[r2SCAN+rVV10] Co_n (n = 3) on an α-cristobalite SiO2(101) slab carrying 4.9 surface Si-CH3 units per nm² (remark: this method missed its lab check; reactions weren't searched for, so a lower one may exist): energy of a form that breaks surface bonds, relative to the lowest intact form = -1.40 eV
[r2SCAN+rVV10] cluster of 4 Ag atoms on the 2×1-reconstructed Si(100) surface with one H adsorbed on each dimer atom (remark: this method missed its lab check; reactions weren't searched for, so a lower one may exist): energy of a form that breaks surface bonds, relative to the lowest intact form = -0.49 eV